* rhombohedral Sb16 Te3 (R-3m), under biaxial strain of +1% in the (0001) plane: PBE+D3(BJ) mean atomic volume 30.5 Å3/atom